Calculated properties

Crystal	Symmetry	System	Method	Remark	Result
Ga<sub>2</sub>SeTe<sub>2</sub>	Imm2, #44	+1% biaxial strain parallel to (001)	DFT-LDA	-	mean atomic volume 27.9 Å3/atom
Hf-Ti compound HfTi<sub>2</sub>	P-6m2, #187	-	rev-vdW-DF2	-	enthalpy of formation 0.09 eV atom⁻¹
NiMgGa	Amm2	-	DFT (PBEsol)	-	min. optical phonon freq. at Γ (imag. as negative) 71.86 cm⁻¹
barium magnesium cadmium antimonide BaMgCdSb<sub>2</sub>	F222, #22	-	DFT (PBEsol)	-	mean atomic volume 29.6 Å3/atom
vanadium tungsten germanide VWGe	P-62m, #189	-	DFT (PBEsol)	-	mean atomic volume 14.5 Å3/atom
AlB5P5As	Pm	-	GFN1-xTB (tight binding)	without LO-TO splitting	maximum zone-center phonon frequency (no LO-TO splitting) 736 cm⁻¹
ordered CsLiCdTe<sub>0.5</sub>Se<sub>1.5</sub>	C2, #5	-	DFT (PBEsol)	-	isotropic aggregate V<sub>P</sub> 2.863 km s⁻¹; polycrystalline transverse sound velocity 1.644 km s⁻¹; Θ<sub>D</sub> (elastic) 177.3 K
francium lanthanum oxide FrLaO<sub>2</sub>	P6<sub>3</sub>/mmc, #194	-	DFT (PBEsol)	-	enthalpy of formation -2.56 eV atom⁻¹
zinc titanium tin oxide Zn<sub>2</sub>TiSnO<sub>6</sub>	R3, #146	lattice parameters set to Zn<sub>2</sub>HfSnO<sub>6</sub> values	r2SCAN meta-GGA	-	calculated energy gap 2.97 eV
In<sub>5</sub>As<sub>2</sub>PSO<sub>2</sub>	Pmm2, #25	-	r2SCAN+rVV10	-	mean atomic volume 25.3 Å3/atom
V2Al3	P4/m	on the lattice of Ti2Al3	r2SCAN meta-GGA	-	near-Fermi-level density of states (DOS, window half-width ≈ 0.2 eV) 0.687 states/eV per atom
BaMnSO	P21/m	+2% biaxial strain in the (010) plane	HSE06 hybrid DFT	-	magnetic moment per atom 0.00 Bohr magnetons per atom
TiAsPS<sub>6</sub>	R3, #146	-	rVV10	-	bulk elastic modulus 22 GPa
copper aluminum gallium oxide CuAl<sub>4</sub>GaO<sub>8</sub>	R3m, #160	-	RPA@r2SCAN	-	energy of mixing ΔE<sub>mix</sub> (reference states: CuGa<sub>5</sub>O<sub>8</sub> and CuAl<sub>5</sub>O<sub>8</sub>, both in space group F-43m) 13.22 meV per atom
Cu-Rh-Al compound CuRh<sub>3</sub>Al<sub>4</sub>	Pmmm, #47	-	SevenNet-l3i5 (machine-learned potential)	-	mean atomic volume 13.5 Å3/atom
La<sub>3</sub>CSb	Pm-3m, #221	-	PET-MAD-S 1.6 (machine-learned potential)	-	min. optical phonon freq. at Γ (imag. as negative) 64.61 cm⁻¹